Computed values

At the EAM (force field) level, the (001) surface of Au6Ag5Cu (space group Immm) (6.1 Å film) shows a specific surface energy of 1.0 J/m^2. At the N12 level, the (10-10) surface of MgHf2Ni4Al (space group P-3m1) (7.1 Å film) (remark: doubtful: it includes the strain energy of another functional's geometry) shows a specific surface energy of 2.4 J/m^2. At the WC level, ordered Zr0.5Ti0.5O2(001) surface (space group P2_1) (15.3 Å thick film) (remark: doubtful: it includes the strain energy of another functional's geometry) shows a specific surface energy of 2.5 J/m^2. According to DFT (r2SCAN), ordered Cd0.6Zn0.4S(100) surface (space group Imm2) (4.0 Å thick film) has a specific surface energy of 0.4 J/m^2. According to HISS, FeCoSi(10-10) surface (space group P-62m) (5.1 Å thick film) (remark: doubtful: it includes the strain energy of another functional's geometry) has a specific surface energy of 2.1 J/m^2. At the DFT (PBEsol) level, L12 TiCo3(311) surface (6.4 Å thick film) shows a specific surface energy of 3.0 J/m^2. According to r²SCAN+rVV10, Co2ZnGe(110) surface (space group P4/mmm) (10.0 Å thick film) has a specific surface energy of 1.7 J/m^2. At the DFT-LDA level, SrAuBi(11-20) surface (space group P6_3mc) (12.1 Å thick film) (remark: doubtful: it includes the strain energy of another functional's geometry) shows a specific surface energy of 0.9 J/m^2. At the r²SCAN+rVV10 level, ordered PbSe0.4Te0.6(100) surface (space group Immm) (6.7 Å thick film) (remark: doubtful: the cells may differ in a second way, such as a distortion that only some of them made, so their differences needn't come from the stated change) shows a specific surface energy of 0.6 J/m^2. At the optPBE-vdW level, the (11-20) surface of Ti4SiC2Sb (space group P-6m2) (6.2 Å film) (remark: doubtful: it includes the strain energy of another functional's geometry) shows a specific surface energy of 2.0 J/m^2. At the DFT (PBEsol) level, the (100) surface of CaAuAl (space group P4/nmm) (6.4 Å film) shows a specific surface energy of 1.1 J/m^2. At the DFT (r2SCAN) level, the (11-20) surface of RuCo2PtAl4 (space group R-3m) (8.3 Å film) shows a specific surface energy of 2.1 J/m^2. At the DFT-LDA level, Zn3Al(11-20) surface (space group R-3m) (8.4 Å thick film) (remark: doubtful: it includes the strain energy of another functional's geometry) shows a specific surface energy of 1.4 J/m^2. At the hybrid DFT (HSE06) level, MgSnF6(11-20) surface (space group R-3) (13.3 Å thick film) shows a specific surface energy of 0.7 J/m^2. According to DFT (PBEsol), the (100) surface of Hg3STe2 (space group Imm2) (6.7 Å film) has a specific surface energy of 0.2 J/m^2. At the WC level, Y5SnS4(110) surface (space group I4/m) (12.5 Å thick film) (remark: doubtful: it includes the strain energy of another functional's geometry) shows a specific surface energy of 1.0 J/m^2.